Calculated properties

gas-phase silylation reaction Ta(CH3)3Cl2 + Si2H6 → Ta(SiH3)(CH3)2Cl2 + SiH3CH3 / ωB97X-D3(BJ) / length of the reacting Ta–C bond in the first reactant: 2.14 Å / Mayer bond order of the reacting Ta-C bond in the first reactant: 1.10 / Hirshfeld charge q_Ta in reactant 1: 0.68 e / interatomic distance of the second reactant's Si–Si bond involved in the reaction: 2.33 Å / Mayer bond order of the reacting Si–Si bond in the second reactant: 0.95 / Hirshfeld charge of the reacting Si atom in the second reactant: 0.2 e